{"formula": "Zn₃(BO₃)₂", "sg": "P-1, No. 2", "case": "(001) slab, outermost layer O, subsurface ZnB, from the bulk band edges", "xc": "HSE06", "ionization energy [eV]": 8.2}
{"formula": "B-phase VO₂", "case": "(010) slab, outermost layer VO₂, subsurface VO₂", "xc": "r²SCAN", "surface energy [J/m²]": 0.8}
{"formula": "ordered Ga₀.₂₅Al₀.₇₅P", "sg": "P-43m, No. 215", "case": "V_Ga, optimal growth conditions for forming the defect", "xc": "r2SCAN with HSE06 band edges", "remark": "further charges may be stable", "formation energy with Fermi level in mid gap [eV]": 3.64}
{"formula": "NaCl-type BaO", "case": "N_O", "xc": "r2SCAN with HSE06 band edges", "emission width at 300 K (hole capture at charge -1) [eV]": 0.49}
{"formula": "Sc₁₁Si₁₀", "sg": "I4/mmm, No. 139", "case": "(110) slab, outermost layer Sc₄Si₈, subsurface Si and, on the other side, outermost layer Si, subsurface 4 Sc", "xc": "r²SCAN", "mean surface energy [J/m²]": 1.59, "mean tensile surface stress averaged over directions [N/m]": 1.0}
{"formula": "Pb0.738Ti0.262O2", "sg": "P42/mnm", "case": "random alloy", "xc": "r²SCAN", "formation energy [eV per atom]": -1.5}
{"formula": "Ag2MgSnS4", "sg": "P-42m", "case": "N on S's site, in the growth that favours it most", "xc": "r2SCAN with HSE06 band edges", "formation energy with Fermi level at valence band top (charge +1) [eV]": 4.34, "formation energy with Fermi level at valence band top (charge 0) [eV]": 3.44, "formation energy with Fermi level at valence band top (charge -1) [eV]": 4.34}
{"formula": "GdAu", "sg": "Cmcm, No. 63", "case": "(110) slab, outermost layer Au, subsurface Gd", "xc": "r²SCAN", "moment within spheres of topmost atoms (Gd) [μB]": 7.18}
{"formula": "YCu₆O₈", "sg": "Fm-3m, No. 225", "case": "dilute Co impurity", "xc": "r²SCAN", "remark": "it replaces Cu", "heat of solution at saturation [eV]": 0.58, "change of volume [Å³ per solute atom]": 0.1, "solute moment [μB]": -1.6}
{"formula": "Cu2SiS3", "sg": "Cmc21", "case": "Cu migration by the interstitial mechanism, charge: 1, path: the easiest", "xc": "r2SCAN on a learned potential's paths", "migration barrier [eV]": 0.11}
{"formula": "YSc₃Se₆", "sg": "P2₁/m, No. 11", "case": "N_Se, 2e (0.45, 0.25, 0.11), under optimal growth conditions for forming this defect", "xc": "r2SCAN with HSE06 band edges", "formation energy with Fermi level in mid gap [eV]": 1.22}
{"formula": "chalcopyrite CuGaSe2", "case": "Tm atom occupying a Cu lattice site", "xc": "r2SCAN with HSE06 band edges", "remark": "further charges may be stable; 4f levels left out", "transition level above valence band (+2/+1) [eV]": 1.31, "transition level below conduction band (+2/+1) [eV]": 0.04, "transition level above valence band (+1/0) [eV]": 1.32, "transition level below conduction band (+1/0) [eV]": 0.03}